Computed values

- Al₃NPSb [P3m1], under uniaxial strain of -1.5% in the [112̄0] direction: TPSS atomic volume 19.1 A^3/atom